Simulation summary

compound & symmetry & case & theory & remark & result & expt. \\
\hline
ordered Sr0.5Ba0.5S0.5Se0.5 & R3m, rhombohedral & - & LC-ωPBE & - & computed smallest direct gap 8.241 eV & - \\
Ba2LaTaO6 & R-3, rhombohedral & +2.4% biaxial strain in the (10-10) plane, other dimensions held & HSE06 & - & lowest optical phonon at the zone centre (negative if imaginary) 29.86 cm⁻¹ & - \\
ordered In0.75Al0.25Sb0.5As0.5 & Pmm2, orthorhombic & - & PBEsol & - & shear modulus (Hill average) 24.61 GPa; Young's modulus (Hill average) 63.61 GPa; highest zone-centre vibration of the computed cell 317.1 cm⁻¹; energy of mixing from In3AlAs4 and In3AlSb4 in the Pmm2 structure 22.22 meV/atom; Poisson's ratio (Hill average) 0.292; Vickers hardness (empirical estimate) 3.716 GPa & - \\
Hf3S & R-3c, rhombohedral & - & HSE12s+SOC & - & density of states within about 0.2 eV of the Fermi level 0.474 states/eV per atom & - \\
burnt lime & - & +5.4% shear strain between [110] and [001] & r2SCAN & - & lowest optical phonon at the zone centre (negative if imaginary) 278.9 cm⁻¹; mean electronic relative permittivity 3.530; long-wavelength refractive index (mean over directions) 1.879 & unstrained CaO (lime, rock-salt, Fm-3m): refractive index 1.846 (at 530 nm); unstrained CaO (rock salt, Fm-3m): electronic permittivity 3.4 \\
CaLa2Ga3 & P4/mmm, tetragonal & - & r2SCAN & without LO-TO splitting & top optical phonon 180 cm⁻¹ & - \\
AgIr2Sn2 & P-3m1, trigonal & - & vdW-DF-cx & - & volume 19 Å³ per atom & - \\
rubidium bisulfide & Cmcm, orthorhombic & -1% biaxial strain in the (001) plane & r2SCAN & - & energy relative to the unstrained cell 0.371 meV/atom; mean in-plane stress, positive in tension -0.231 GPa & - \\